Computed values

Formula  System  Method  Remark  Energy required to break the bond at T = 0 K [eV]
the gas-phase dissociation WF4Cl → WF3Cl + F  -  CCSD(T)//ωB97X-D3(BJ)  not checked against measurements; a ground state's spin is unsure  4.75
gas-phase dissociation Nb(vinyl)F4 → Nb(vinyl)F3 + F  -  r²SCAN-D4//ωB97X-D3(BJ)  not checked against measurements  5.46
loss of CO from RuI2(CO)2 to give RuI2(CO) in the gas phase  -  r²SCAN-D4//ωB97X-D3(BJ)  not checked against measurements  2.05
the gas-phase dissociation SiHMe2 → SiHMe + CH3  -  CCSD(T)//ωB97X-D3(BJ)  not checked against measurements  2.69
gas-phase dissociation SeMe(SH) → Se(SH) + CH3  -  B2GP-PLYP-D3(BJ)//ωB97X-D3(BJ)  not checked against measurements  2.31
the gas-phase dissociation MoCl3(NMe2) → MoCl2(NMe2) + Cl  -  ωB97M-V//ωB97X-D3(BJ)  not checked against measurements  3.38
gas-phase dissociation Sn(O)Me2 → Sn(O)Me + CH3  -  r²SCAN-D4//ωB97X-D3(BJ)  not checked against measurements  2.01
gas-phase dissociation FeCpCl(CO) → FeCl(CO) + Cp  -  ωB97M-V//ωB97X-D3(BJ)  not checked against measurements; a ground state's spin is unsure  2.58
removal of one fluorine atom from an isolated Si(SiH3)F molecule to leave Si(SiH3)  -  B2GP-PLYP-D3(BJ)//ωB97X-D3(BJ)  not checked against measurements  5.92
loss of CO from Ru(C4H6)(CO) to give Ru(C4H6) in the gas phase  ligand: butadiene  ωB97M-V//ωB97X-D3(BJ)  not checked against measurements  2.06
gas-phase dissociation GaMe2(hfac) → GaMe(hfac) + CH3  hfac: hexafluoroacetylacetonato  ωB97M-V//ωB97X-D3(BJ)  not checked against measurements  3.01
gas-phase dissociation P(NMe2)2 → P(NMe2) + NMe2  -  B2GP-PLYP-D3(BJ)//ωB97X-D3(BJ)  not checked against measurements  2.77
removal of one chlorine atom from an isolated RuClBr2 molecule to leave RuBr2  -  CCSD(T)//ωB97X-D3(BJ)  not checked against measurements  2.47
removal of one fluorine atom from an isolated WSF2 molecule to leave WSF  -  r²SCAN-D4//ωB97X-D3(BJ)  not checked against measurements  6.11
loss of O2CH from Ru(O2CH)2 to give Ru(O2CH) in the gas phase  -  PBE0-D3(BJ)//ωB97X-D3(BJ)  not checked against measurements  4.38
loss of OH from TiCl2(OH) to give TiCl2 in the gas phase  -  ωB97M-V//ωB97X-D3(BJ)  not checked against measurements  4.87